Calculated properties

Q: What does RPBE on r2SCAN geometries give for Cu diffusing by the vacancy mechanism in Al3Nb [I4/mmm] (substituting for Al, as a complex with a vacant Al site) (remark: not checked against measurements; activation energies built on it missed their lab check)?
A: The barrier to migration parallel to the (001) plane is 1.38 eV, the upper bound on the 3D migration barrier is 1.41 eV and the highest transition-state energy among the impurity hops, referenced to the ground-state impurity–vacancy complex is 1.38 eV.

Q: What does RPBE on r2SCAN geometries give for Pd hopping between interstitial positions in CZr [Fm-3m] (remark: not checked against measurements)?
A: The migration barrier in all three dimensions is 2.12 eV, the transition-state solution energy of Pd, highest saddle, vs. elemental bulk Pd is 7.79 eV, the energy of the true interstitial relative to the lowest-energy configuration, in which it occupies a host site is 1.60 eV and the migration barrier for purely interstitial diffusion, without occupying a host lattice site is 0.52 eV.

Task: estimate the r2SCAN result for Bi diffusing by the vacancy mechanism in N2TaTi [I4_1/amd] (atomically ordered alloy, impurity substituting for nitrogen and paired with a vacant nitrogen site) (remark: not checked against measurements; activation energies built on it missed their lab check).
Answer: migration energy along [010] 2.85 eV, upper bound on the 3D migration barrier 2.88 eV and highest transition-state energy among the impurity hops, referenced to the ground-state impurity–vacancy complex 1.37 eV

Q: What does rev-vdW-DF2 give for diffusion of the interstitial H along the coincidence interface of NiAl(110) with two sheets of graphene (near-coincidence match of 9:20 surface cells, in-plane rotation 30°, misfit accommodated by straining graphene 0.8% and -1.2%) (remark: the same calculation in r2SCAN missed its lab check; an idealized interface)?
A: The migration barrier along [001] is 0.24 eV, the migration barrier along [1-10] is 0.77 eV, the excess migration barrier over bulk for the easiest direction is -0.27 eV and the migration barrier in the easiest direction minus the bulk's, plus the segregation energy is -1.35 eV.

Task: estimate the PBEsol result for diffusion of the N vacancy in bulk rock-salt TiN (remark: not checked against measurements).
Answer: diffusion barrier 3.71 eV

Task: estimate the r2SCAN result for Rh hopping between interstitial positions in CTa [Fm-3m] (remark: not checked against measurements).
Answer: migration barrier in all three dimensions 1.72 eV and transition-state solution energy of Rh, highest saddle, vs. elemental bulk Rh 9.82 eV

Task: estimate the r2SCAN result for Pd diffusing by the vacancy mechanism in B2Nb [P6/mmm] (substituting for Nb, as a complex with a vacant Nb site) (remark: not checked against measurements; the ideal crystal is unstable in this method; an upper bound; activation energies built on it missed their lab check).
Answer: barrier to migration parallel to the (001) plane 4.95 eV, upper bound on the 3D migration barrier 7.80 eV and highest transition-state energy among the impurity hops, referenced to the ground-state impurity–vacancy complex 0.61 eV

Task: estimate the RPBE result for diffusion of the pair of substitutional Cl and a vacancy on Rh sites along the Σ3 (112)[1-10] symmetric tilt grain boundary in CsCl-type RhAl (remark: not checked against measurements).
Answer: migration barrier along [1-10] 3.92 eV